DFT-r2SCAN gives decohesion at a (111) layer of antimony atoms substituting for rhodium in rhodium (Fm3̄m) (4.0 Sb atoms/nm² (1 per 4 primitive surface cells), charge-neutral supercell, cleaved between atomic layers 2.19 Å apart) (remark: this method missed its lab check) a change in relaxed ideal work of fracture per Sb atom (energy at the new surface minus that in the bulk, negative if embrittling) of -1.53 eV and a change in relaxed work of separation ΔW_sep/W_sep,0 relative to the pure crystal of -21.6 %.